DFT results

r2SCAN+rVV10 on rev-vdW-DF2 geometries gives an ordered monolayer of the thiol C6H5F9S (R-SH → RS* + ½ H2, R = 1H,1H,2H,2H-perfluorohexyl) on clean NiAl(110) (2.89 molecules/nm², 1 per cell) (remark: not checked against measurements) a ΔE_rxn per molecule (vs uncoated surface + gas, negative if favourable) of -1.76 eV and a surface work function prior to functionalisation of 4.88 eV.
one-shot HSE06 on r2SCAN+rVV10 orbitals and geometries predicts that a free-standing (001) film of 6 cation layers cut from polar orthorhombic (Pca21) Hf0.5Zr0.5O2 (polar axis c, Hf and Zr in alternate planes, 1×2 cell, with 2 × (OH⁻ added on the positive face and H⁺ added on the negative face), doped with 1 La for Hf and 1 F for O per 53 Å² cell, dopants in the outermost cation layer at the polarization's positive face) (remark: not checked against measurements) has a La incorporation energy from hexagonal La2O3 and HF with monoclinic HfO2 and H2O formed of -2.228 eV per La.
r2SCAN meta-GGA predicts that an O atom (bonded to 3 In and 1 Zn; 3.77 Å from the defect) at interstitial H (charge +1; as a hydroxyl; nearest metals Zn at 2.4 Å, Zn at 2.5 Å, Zn at 2.7 Å, Zn at 2.8 Å and Ga at 3.1 Å) in non-crystalline In–Ga–Zn oxide with [In]:[Ga]:[Zn] = 3:1:2 (remark: such values missed their lab check; a learned potential made the glass) has an electric quadrupole coupling constant C_Q of the O-17 nucleus of -2.52 MHz and an electric field gradient asymmetry parameter of 0.10.
HSE06//r2SCAN+rVV10 predicts that AlN(0001), with OH on three in four of the top Al atoms and H2O on the rest, after adsorbing 8.0 HF per nm² (1.00 nm² cell) (remark: a rebuilt layer, which a real surface needn't reach; the polar slab has an unscreened field; the starting surface has a lower form) has a vacuum-level shift ΔE_vac from the unmodified surface, with the slab-interior potential as reference of 0.28 eV.